Computed values

| Compound | Case | Functional | Remark | NQCC C_Q for ¹⁷O [MHz] |
|---|---|---|---|---|
| amorphous InGaZnO4 of low density (4.75 g/cm³) | O atom (bonded to 1 In and 2 Ga at 1.83 to 2.11 Å), defect-free, quenched sample 7 | LAK on r2SCAN geometries | such values missed their lab check; a learned potential made the glass | 5.44 |